Relaxed structures from a DFT study of the reaction O-H* + BH3 → O-BH2* + H2 (first ligand exchange) on hydroxylated monoclinic HfO2(-111), with 2.3 terminal OH and 2.3 bridging OH per nm²

They can include metastable forms, forms that only their symmetry keeps from distorting, and reference structures, such as a clean host or a free molecule. Many lattices were held, and may come from another functional. Learned potentials proposed many of the starting structures, and made any amorphous part.

A slab (1 B, 13 H, 36 Hf and 78 O atoms), relaxed in r2SCAN+rVV10 with the first 45 atoms held:
128
Lattice="11.8704 0 0 -4.9449 11.0328 0 0 0 25" pbc="T T F"
H 5.751 0.775 6.004
H 0.148 4.439 6
H 6.411 8.122 6.001
O 6.536 0.742 6.556
O 0.933 4.409 6.553
O 7.196 8.091 6.554
H 7.313 2.317 6.789
H 1.708 5.995 6.787
H -3.897 9.674 6.787
O 7.827 3.063 7.194
O 2.221 6.74 7.193
O -3.384 10.418 7.194
O 10.59 0.437 7.717
O 4.985 4.115 7.717
O -0.62 7.793 7.717
O 4.18 0.523 7.891
O -1.425 4.201 7.891
O 4.84 7.878 7.891
O 1.743 1.992 8.309
Hf 9.5 2.307 8.263
O 8.008 5.67 8.308
Hf 3.895 5.984 8.263
O 2.403 9.348 8.307
Hf -1.71 9.662 8.263
Hf 6.26 0.164 8.485
O 8.253 0.694 8.528
Hf 3.756 2.563 8.468
Hf 0.655 3.841 8.484
O 2.648 4.372 8.528
Hf -1.849 6.241 8.467
Hf 6.92 7.519 8.484
O -2.957 8.05 8.527
Hf 4.416 9.918 8.467
Hf 0.508 0.409 8.787
Hf 6.774 4.087 8.787
Hf 1.168 7.764 8.787
O 5.817 2.115 9.188
O 0.213 5.793 9.187
O 6.478 9.47 9.187
O -0.555 2.245 9.378
O 5.71 5.923 9.378
O 0.105 9.6 9.378
O 8.502 3.201 9.729
O 2.897 6.879 9.728
O -2.708 10.556 9.728
O 3.695 2.763 10.437
O -1.901 6.435 10.433
O 4.356 10.115 10.435
O 6.606 0.147 10.782
O 1.007 3.827 10.786
O 7.269 7.517 10.79
O 0.209 0.295 10.938
O 6.467 3.975 10.939
O 0.866 7.652 10.937
Hf 5.49 1.983 11.294
Hf -0.107 5.653 11.295
Hf 6.142 9.336 11.295
Hf -0.271 2.277 11.542
Hf 0.388 9.628 11.545
O 4.226 0.412 11.621
O -1.376 4.089 11.626
Hf 5.993 5.959 11.564
O 4.882 7.771 11.618
O 9.62 1.684 11.661
Hf 8.509 3.494 11.749
O 4.017 5.36 11.678
O -1.595 9.039 11.665
Hf -2.694 10.859 11.744
Hf 2.91 7.172 11.76
Hf 8.355 0.123 11.979
Hf 2.754 3.794 11.989
Hf -2.845 7.46 11.969
O 8.04 5.474 12.332
O 1.765 1.797 12.356
O 2.417 9.151 12.359
O 7.233 1.949 12.497
O 1.637 5.629 12.507
O -3.972 9.31 12.523
O 4.543 3.008 12.844
O -1.047 6.691 12.836
O 5.211 10.389 12.834
O -0.291 2.502 13.578
O 5.98 6.2 13.587
O 0.342 9.854 13.585
O 8.794 3.515 13.912
O 3.2 7.21 13.947
O -2.426 10.877 13.908
O 2.417 3.651 14.087
O -3.17 7.326 14.056
O 3.069 11.015 14.066
Hf 1.456 1.679 14.515
Hf 7.719 5.352 14.493
Hf 2.118 9.036 14.51
O 5.572 1.376 14.728
O -0.015 5.065 14.711
O 6.236 8.75 14.669
Hf -3.649 9.274 14.708
Hf 7.574 1.921 14.794
Hf 4.482 3.207 14.81
Hf 1.986 5.607 14.801
Hf -1.119 6.876 14.803
Hf 5.132 10.574 14.802
Hf -1.27 3.469 15.026
O 6.496 3.748 14.985
O 0.884 7.447 15.012
Hf -0.621 10.817 15.042
O 0.247 0.067 15.051
Hf 5.016 7.157 15.118
O 9.647 1.567 15.398
O 4.045 5.236 15.415
O -1.65 8.933 15.458
O 3.248 1.651 15.573
O -2.333 5.33 15.554
O 3.906 9.061 15.557
O 6.764 6.347 16.021
O 0.407 2.718 16.09
O 1.052 10.065 16.095
H 0.921 3.476 16.489
H 1.569 10.818 16.497
O 7.282 1.317 16.717
O 1.67 5.01 16.722
O 7.802 8.461 16.704
B 6.805 7.345 17.062
H 5.626 7.86 17.06
H 8.066 1.278 17.274
H 2.448 4.974 17.286
H -3.305 8.421 17.289
H 7.035 6.947 18.176

A slab (1 B, 13 H, 36 Hf and 78 O atoms), relaxed in r2SCAN+rVV10 with the first 45 atoms held:
128
Lattice="11.8704 0 0 -4.9449 11.0328 0 0 0 25" pbc="T T F"
H 5.751 0.775 6.004
H 0.148 4.439 6
H 6.411 8.122 6.001
O 6.536 0.742 6.556
O 0.933 4.409 6.553
O 7.196 8.091 6.554
H 7.313 2.317 6.789
H 1.708 5.995 6.787
H -3.897 9.674 6.787
O 7.827 3.063 7.194
O 2.221 6.74 7.193
O -3.384 10.418 7.194
O 10.59 0.437 7.717
O 4.985 4.115 7.717
O -0.62 7.793 7.717
O 4.18 0.523 7.891
O -1.425 4.201 7.891
O 4.84 7.878 7.891
O 1.743 1.992 8.309
Hf 9.5 2.307 8.263
O 8.008 5.67 8.308
Hf 3.895 5.984 8.263
O 2.403 9.348 8.307
Hf -1.71 9.662 8.263
Hf 6.26 0.164 8.485
O 8.253 0.694 8.528
Hf 3.756 2.563 8.468
Hf 0.655 3.841 8.484
O 2.648 4.372 8.528
Hf -1.849 6.241 8.467
Hf 6.92 7.519 8.484
O -2.957 8.05 8.527
Hf 4.416 9.918 8.467
Hf 0.508 0.409 8.787
Hf 6.774 4.087 8.787
Hf 1.168 7.764 8.787
O 5.817 2.115 9.188
O 0.213 5.793 9.187
O 6.478 9.47 9.187
O -0.555 2.245 9.378
O 5.71 5.923 9.378
O 0.105 9.6 9.378
O 8.502 3.201 9.729
O 2.897 6.879 9.728
O -2.708 10.556 9.728
O 3.702 2.767 10.434
O -1.905 6.452 10.435
O 4.36 10.129 10.433
O 6.61 0.148 10.789
O 1.01 3.826 10.778
O 7.274 7.501 10.783
O 0.206 0.3 10.939
O 6.476 3.981 10.938
O 0.865 7.657 10.942
Hf 5.494 1.978 11.292
Hf -0.109 5.653 11.284
Hf 6.149 9.334 11.285
Hf -0.265 2.278 11.54
Hf 5.996 5.961 11.543
O 4.224 0.414 11.617
O -1.382 4.088 11.593
O 4.883 7.767 11.596
Hf 0.388 9.638 11.578
O 9.63 1.677 11.693
Hf 8.515 3.492 11.75
O 4.024 5.366 11.684
O -1.588 9.035 11.692
Hf 2.902 7.179 11.751
Hf -2.694 10.85 11.754
Hf 8.355 0.115 11.985
Hf 2.758 3.801 11.976
Hf -2.851 7.472 11.99
O 1.776 1.795 12.351
O 8.034 5.476 12.358
O 2.424 9.156 12.356
O 7.237 1.953 12.5
O 1.632 5.631 12.495
O -3.979 9.306 12.483
O 4.556 3.013 12.835
O -1.062 6.658 12.838
O 5.188 10.313 12.852
O -0.265 2.572 13.561
O 6.009 6.272 13.583
O 0.362 9.886 13.608
O 8.809 3.528 13.912
O 3.21 7.2 13.909
O -2.389 10.879 13.954
O 2.44 3.677 14.064
O -3.163 7.352 14.106
O 3.084 11.03 14.082
Hf 1.475 1.7 14.499
Hf 7.751 5.367 14.495
Hf 2.1 9.043 14.506
O 0.009 5.046 14.739
O 5.598 1.423 14.759
Hf 7.592 1.943 14.799
Hf 4.499 3.239 14.796
Hf 2.003 5.603 14.8
Hf -1.081 6.819 14.796
Hf -3.668 9.335 14.766
Hf 5.122 10.584 14.81
O 0.195 0.138 14.87
O 6.267 8.776 14.887
Hf -1.255 3.451 15.04
O 6.514 3.796 14.971
Hf 4.987 7.156 15.044
O 0.92 7.42 14.996
Hf -0.597 10.898 15.135
O 9.661 1.574 15.4
O 4.072 5.27 15.412
O -1.43 8.844 15.384
O 3.266 1.727 15.55
O -2.335 5.313 15.569
O 3.908 9.011 15.557
O 0.423 2.7 16.09
O 6.689 6.365 16.112
O 1.14 10.091 16.079
H 0.943 3.45 16.495
H 1.648 10.817 16.523
H 7.212 6.986 16.64
O 7.319 1.392 16.734
O 1.712 4.975 16.712
O -3.35 9.256 16.702
B -1.929 9.187 16.791
H -1.407 10.403 16.961
H 8.097 1.377 17.299
H 2.479 4.943 17.291
H -1.427 8.493 17.65

A slab (1 B, 13 H, 36 Hf and 78 O atoms), relaxed in r2SCAN+rVV10 with the first 45 atoms held:
128
Lattice="11.8704 0 0 -4.9449 11.0328 0 0 0 25" pbc="T T F"
H 5.751 0.775 6.004
H 0.148 4.439 6
H 6.411 8.122 6.001
O 6.536 0.742 6.556
O 0.933 4.409 6.553
O 7.196 8.091 6.554
H 7.313 2.317 6.789
H 1.708 5.995 6.787
H -3.897 9.674 6.787
O 7.827 3.063 7.194
O 2.221 6.74 7.193
O -3.384 10.418 7.194
O 10.59 0.437 7.717
O 4.985 4.115 7.717
O -0.62 7.793 7.717
O 4.18 0.523 7.891
O -1.425 4.201 7.891
O 4.84 7.878 7.891
O 1.743 1.992 8.309
Hf 9.5 2.307 8.263
O 8.008 5.67 8.308
Hf 3.895 5.984 8.263
O 2.403 9.348 8.307
Hf -1.71 9.662 8.263
Hf 6.26 0.164 8.485
O 8.253 0.694 8.528
Hf 3.756 2.563 8.468
Hf 0.655 3.841 8.484
O 2.648 4.372 8.528
Hf -1.849 6.241 8.467
Hf 6.92 7.519 8.484
O -2.957 8.05 8.527
Hf 4.416 9.918 8.467
Hf 0.508 0.409 8.787
Hf 6.774 4.087 8.787
Hf 1.168 7.764 8.787
O 5.817 2.115 9.188
O 0.213 5.793 9.187
O 6.478 9.47 9.187
O -0.555 2.245 9.378
O 5.71 5.923 9.378
O 0.105 9.6 9.378
O 8.502 3.201 9.729
O 2.897 6.879 9.728
O -2.708 10.556 9.728
O 3.699 2.77 10.434
O -1.906 6.446 10.437
O 4.36 10.121 10.435
O 6.61 0.146 10.781
O 1.006 3.83 10.785
O 7.275 7.505 10.788
O 0.208 0.296 10.94
O 6.472 3.979 10.937
O 0.867 7.656 10.939
Hf 5.49 1.982 11.291
Hf -0.121 5.661 11.305
Hf 6.152 9.331 11.29
Hf -0.267 2.279 11.539
Hf 5.998 5.962 11.542
Hf 0.391 9.634 11.548
O 4.224 0.417 11.617
O -1.382 4.086 11.611
O 4.882 7.771 11.61
O 9.626 1.676 11.675
Hf 8.511 3.491 11.749
O 4.02 5.367 11.679
O -1.585 9.041 11.685
Hf 2.904 7.175 11.753
Hf -2.697 10.852 11.752
Hf 8.358 0.115 11.982
Hf 2.753 3.802 11.98
Hf -2.833 7.463 12.002
O 1.773 1.801 12.35
O 8.029 5.472 12.356
O 2.42 9.153 12.363
O 7.234 1.944 12.492
O 1.632 5.631 12.506
O -3.975 9.3 12.502
O 4.549 3.022 12.837
O -1.061 6.666 12.858
O 5.203 10.346 12.852
O -0.275 2.532 13.569
O 5.989 6.248 13.577
O 0.372 9.907 13.581
O 8.797 3.499 13.895
O 3.195 7.208 13.924
O -2.409 10.894 13.927
O 2.43 3.669 14.079
O -3.154 7.334 14.102
O 3.082 11.022 14.083
Hf 1.468 1.694 14.504
Hf 7.737 5.36 14.496
Hf 2.108 9.04 14.515
O 5.599 1.429 14.702
Hf 7.594 1.942 14.786
Hf 4.491 3.242 14.799
O -0.006 5.058 14.75
Hf 1.986 5.612 14.803
O 6.244 8.772 14.802
Hf -3.672 9.309 14.761
Hf 5.125 10.58 14.814
Hf -1.11 6.823 14.879
O 0.22 0.114 14.989
Hf -1.267 3.444 15.038
O 6.505 3.79 14.986
Hf 4.999 7.149 15.047
O 0.898 7.443 15.014
Hf -0.575 10.903 15.034
O 9.653 1.57 15.412
O 4.065 5.264 15.408
O -1.491 8.973 15.392
O 9.515 5.246 15.541
O 3.275 1.692 15.563
O 3.906 9.022 15.571
O 0.423 2.711 16.089
O 6.711 6.41 16.091
O 1.079 10.11 16.082
H 0.936 3.467 16.493
H 7.278 7.112 16.493
H 1.599 10.849 16.503
O -3.485 8.656 16.629
O 7.28 1.37 16.713
O 1.707 4.989 16.717
B -2.058 8.549 16.777
H -1.66 7.326 16.885
H 8.039 1.354 17.303
H 2.474 4.96 17.296
H -1.536 9.181 17.673

A slab (1 B, 15 H, 36 Hf and 78 O atoms), relaxed in r2SCAN+rVV10 with the first 45 atoms held:
130
Lattice="11.8704 0 0 -4.9449 11.0328 0 0 0 25" pbc="T T F"
H 5.751 0.775 6.004
H 0.148 4.439 6
H 6.411 8.122 6.001
O 6.536 0.742 6.556
O 0.933 4.409 6.553
O 7.196 8.091 6.554
H 7.313 2.317 6.789
H 1.708 5.995 6.787
H -3.897 9.674 6.787
O 7.827 3.063 7.194
O 2.221 6.74 7.193
O -3.384 10.418 7.194
O 10.59 0.437 7.717
O 4.985 4.115 7.717
O -0.62 7.793 7.717
O 4.18 0.523 7.891
O -1.425 4.201 7.891
O 4.84 7.878 7.891
O 1.743 1.992 8.309
Hf 9.5 2.307 8.263
O 8.008 5.67 8.308
Hf 3.895 5.984 8.263
O 2.403 9.348 8.307
Hf -1.71 9.662 8.263
Hf 6.26 0.164 8.485
O 8.253 0.694 8.528
Hf 3.756 2.563 8.468
Hf 0.655 3.841 8.484
O 2.648 4.372 8.528
Hf -1.849 6.241 8.467
Hf 6.92 7.519 8.484
O -2.957 8.05 8.527
Hf 4.416 9.918 8.467
Hf 0.508 0.409 8.787
Hf 6.774 4.087 8.787
Hf 1.168 7.764 8.787
O 5.817 2.116 9.188
O 0.213 5.793 9.187
O 6.478 9.47 9.187
O -0.556 2.245 9.378
O 5.71 5.923 9.378
O 0.104 9.6 9.378
O 8.502 3.201 9.728
O 2.897 6.879 9.728
O -2.708 10.556 9.728
O 3.696 2.763 10.436
O -1.901 6.436 10.432
O 4.356 10.117 10.437
O 6.609 0.147 10.785
O 1.007 3.826 10.784
O 7.268 7.518 10.79
O 0.209 0.296 10.938
O 6.468 3.974 10.94
O 0.867 7.652 10.937
Hf 5.492 1.982 11.294
Hf -0.107 5.653 11.294
Hf 6.139 9.339 11.299
Hf -0.271 2.277 11.542
Hf 0.389 9.63 11.545
O 4.226 0.412 11.618
O -1.377 4.09 11.622
Hf 5.993 5.96 11.562
O 4.881 7.771 11.617
O 9.621 1.684 11.665
Hf 8.509 3.495 11.749
O 4.017 5.36 11.677
O -1.595 9.039 11.665
Hf -2.693 10.86 11.744
Hf 2.909 7.171 11.76
Hf 8.36 0.12 11.987
Hf 2.755 3.794 11.987
Hf -2.846 7.461 11.967
O 8.039 5.476 12.329
O 1.767 1.798 12.353
O 2.416 9.15 12.36
O 7.234 1.948 12.502
O 1.635 5.627 12.506
O -3.973 9.31 12.525
O 4.544 3.006 12.844
O -1.049 6.69 12.835
O 5.209 10.383 12.845
O -0.284 2.514 13.574
O 5.98 6.203 13.585
O 0.34 9.857 13.584
O 8.793 3.522 13.908
O 3.199 7.203 13.942
O -2.421 10.879 13.905
O 2.42 3.653 14.086
O -3.171 7.328 14.055
O 3.069 11.012 14.076
Hf 1.458 1.681 14.511
Hf 7.719 5.355 14.489
Hf 2.114 9.032 14.507
O 5.573 1.378 14.734
O -0.015 5.069 14.71
O 6.235 8.754 14.686
Hf -3.65 9.277 14.706
Hf 7.575 1.924 14.791
Hf 4.483 3.208 14.811
Hf 1.985 5.607 14.799
Hf -1.121 6.879 14.801
Hf 5.129 10.573 14.825
O 0.252 0.074 15.034
Hf -1.27 3.475 15.021
O 6.497 3.75 14.985
O 0.882 7.447 15.011
Hf -0.621 10.818 15.043
Hf 5.013 7.154 15.118
O 9.647 1.579 15.389
O 4.045 5.237 15.421
O -1.652 8.935 15.459
O 3.248 1.653 15.573
O -2.334 5.334 15.552
O 3.895 9.042 15.554
O 6.765 6.347 16.02
O 0.402 2.717 16.091
O 1.052 10.064 16.095
H 0.917 3.476 16.487
H 1.572 10.818 16.493
O 7.29 1.312 16.716
O 1.668 5.006 16.721
O 7.806 8.46 16.706
B 6.811 7.341 17.062
H 5.63 7.853 17.069
H 8.077 1.277 17.267
H 2.451 4.964 17.279
H -3.294 8.411 17.281
H 5.289 10.209 17.299
H 5.694 10.844 17.25
H 7.046 6.943 18.176

A slab (12 H, 36 Hf and 78 O atoms), relaxed in r2SCAN+rVV10 with the first 45 atoms held:
126
Lattice="11.8704 0 0 -4.9449 11.0328 0 0 0 25" pbc="T T F"
H 5.751 0.775 6.004
H 0.148 4.439 6
H 6.411 8.122 6.001
O 6.536 0.742 6.556
O 0.933 4.409 6.553
O 7.196 8.091 6.554
H 7.313 2.317 6.789
H 1.708 5.995 6.787
H -3.897 9.674 6.787
O 7.827 3.063 7.194
O 2.221 6.74 7.193
O -3.384 10.418 7.194
O 10.59 0.437 7.717
O 4.985 4.115 7.717
O -0.62 7.793 7.717
O 4.18 0.523 7.891
O -1.425 4.201 7.891
O 4.84 7.878 7.891
O 1.743 1.992 8.309
Hf 9.5 2.307 8.263
O 8.008 5.67 8.308
Hf 3.895 5.984 8.263
O 2.403 9.348 8.307
Hf -1.71 9.662 8.263
Hf 6.26 0.164 8.485
O 8.253 0.694 8.528
Hf 3.756 2.563 8.468
Hf 0.655 3.841 8.484
O 2.648 4.372 8.528
Hf -1.849 6.241 8.467
Hf 6.92 7.519 8.484
O -2.957 8.05 8.527
Hf 4.416 9.918 8.467
Hf 0.508 0.409 8.787
Hf 6.774 4.087 8.787
Hf 1.168 7.764 8.787
O 5.817 2.116 9.188
O 0.213 5.793 9.187
O 6.478 9.47 9.187
O -0.556 2.245 9.378
O 5.71 5.923 9.378
O 0.104 9.6 9.378
O 8.502 3.201 9.728
O 2.897 6.879 9.728
O -2.708 10.556 9.728
O 3.696 2.762 10.436
O -1.905 6.435 10.433
O 4.361 10.125 10.437
O 6.609 0.148 10.786
O 1.004 3.826 10.782
O 7.273 7.519 10.784
O 0.207 0.295 10.938
O 6.468 3.973 10.938
O 0.866 7.653 10.938
Hf 5.493 1.981 11.294
Hf -0.109 5.652 11.292
Hf 6.143 9.338 11.293
Hf -0.274 2.277 11.544
Hf 5.999 5.956 11.539
Hf 0.389 9.629 11.547
O 4.226 0.411 11.618
O -1.379 4.091 11.626
O 4.883 7.771 11.606
O 9.62 1.685 11.676
O 4.019 5.36 11.677
O -1.596 9.038 11.674
Hf -2.693 10.86 11.743
Hf 8.506 3.505 11.765
Hf 2.909 7.174 11.759
Hf 8.357 0.12 11.988
Hf 2.754 3.794 11.985
Hf -2.85 7.454 11.976
O 8.026 5.481 12.348
O 1.762 1.798 12.351
O 2.424 9.155 12.356
O 7.234 1.949 12.506
O 1.633 5.624 12.502
O -3.975 9.311 12.529
O 4.542 3.005 12.841
O -1.051 6.688 12.834
O 5.212 10.37 12.847
O -0.291 2.511 13.579
O 5.975 6.224 13.558
O 0.36 9.859 13.584
O 8.789 3.524 13.929
O 3.181 7.208 13.927
O -2.412 10.891 13.904
O 2.412 3.649 14.08
O -3.171 7.339 14.069
O 3.08 11.007 14.083
Hf 1.459 1.692 14.515
Hf 2.131 9.03 14.515
Hf 7.682 5.394 14.567
O 5.582 1.381 14.726
O -0.023 5.068 14.71
O 6.259 8.773 14.744
Hf -3.624 9.299 14.704
Hf 7.581 1.928 14.795
Hf 4.481 3.206 14.808
Hf 1.98 5.61 14.79
Hf -1.117 6.879 14.798
Hf 5.141 10.568 14.816
O 0.257 0.082 15.047
Hf -1.277 3.473 15.026
O 6.489 3.754 15.001
O 0.885 7.449 15.016
Hf -0.605 10.822 15.039
Hf 5.042 7.124 15.068
O 9.653 1.567 15.408
O 4.034 5.232 15.389
O -1.619 8.942 15.439
O 3.255 1.656 15.575
O -2.341 5.352 15.579
O 3.925 9.024 15.58
O 6.677 6.415 16.04
O 0.407 2.726 16.09
O 1.066 10.068 16.096
H 0.92 3.488 16.484
H 7.387 7.533 16.537
H 1.583 10.825 16.493
O 7.285 1.324 16.721
O 1.672 5.015 16.717
O 7.919 8.455 16.709
H -3.135 8.264 17.185
H 8.073 1.283 17.27
H 2.458 4.966 17.27
